Calculated properties

non-crystalline HfO2 carrying 6.7 fluorine atoms per nm² of surface, O atom (bonded to H and C, and to Hf of the surface; donating an H bond to F) of intact adsorbed EtOH, θ = 0.84 nm⁻²
functional: PBEsol ΔSCF on r²SCAN+rVV10 geometries
remark: its lab check passed, but had no case like this; one small patch, and a learned potential made the glass; the surface is metastable, as it has a lower form; a bond of the surface opens
O 1s core-level binding energy (CLBE, from the surface's pre-adsorption vacuum level, aligned to one measured peak): 539.24 eV
O 1s binding energy shift relative to the substrate peak: 3.46 eV

OH-terminated α-cristobalite SiO2(101) bearing 4.9 single Si–OH groups per square nanometer, surface O atom (bonded to Si, and to Fe of the adsorbate; 0.4 Å below the adsorbate-free surface's top heavy atom) beside the adsorbed product of the step O-Fe(C5H5)* + H2S → O-Fe(SH)* + CpH (earlier: FeCp2 binds at O-H and loses Cp as CpH), θ = 0.61 nm⁻²
functional: PBEsol ΔSCF on r²SCAN+rVV10 geometries
remark: its lab check passed, but had no case like this; the product may have lower forms
O 1s core-level binding energy (CLBE, from the surface's pre-adsorption vacuum level, aligned to one measured peak): 536.67 eV
O 1s binding energy shift relative to the substrate peak: -1.27 eV